Co₃Pt (#25) by r2SCAN => spectral width of the indefinite-permittivity range 0.00 eV, absorptive part ε2 of the interband dielectric function averaged from 800 to 2500 nm 45